With optB88-vdW, we obtain for CsCl-type MgAu an average DOS within approximately ±0.2 eV of the Fermi level of 0.286 states/eV per atom, an average Fermi velocity of 13.44 10⁵ m/s, a Voigt–Reuss–Hill shear modulus of 31.02 GPa, a modulus of elasticity (Hill average) of 83.07 GPa, a C11 of 107.5 GPa and a C12 of 75.33 GPa.

Calculations on lead telluride (PbTe) (P-6m2, #187) with r²SCAN yield an average DOS within approximately ±0.2 eV of the Fermi level of 0.258 states/eV per atom and an average Fermi velocity of 5.118 10⁵ m/s.